Computed values

GGA-PBEsol predicts that Hf₂Sn (I4/mmm) has a V/N of 21.2 Å³ per atom.
HSE predicts that NaLa₂CsTe₄ (P2/m) has a lowest optical phonon frequency at Γ (imaginary shown as negative) of -26.61 cm-1.
r²SCAN gives Ca₂AgAuO₄ (C2/m) a V/N of 13.7 Å³ per atom.
HSE gives CdPbSe₂ (P4/mmm) a C33 of 122.6 GPa, a C44 of 20.00 GPa, a Poisson's ratio (Voigt–Reuss–Hill average) of 0.285, an isotropic aggregate VP of 3.517 km s⁻¹, a transverse sound velocity vt of the polycrystalline aggregate of 1.929 km s⁻¹ and a Debye temperature from elastic wave velocities of 215.4 K.